First-principles data

crystal	symmetry	system	functional	remark	result
PdTeSe	P3m1	-	r²SCAN+rVV10	doubtful: it includes the strain energy of another functional's geometry	E$_{form}$ -0.34 eV atom⁻¹
h-scandium(III) nitride	-	P63/mmc before relaxation	PET-OMat-S+D3(BJ) (machine-learned potential)	-	G$_{Hill}$ 74.82 GPa; Young's modulus E in the Hill approximation 194.9 GPa; elastic stiffness c11 229.2 GPa; elastic stiffness c12 164.1 GPa; elastic stiffness c13 83.95 GPa; elastic stiffness c33 363.7 GPa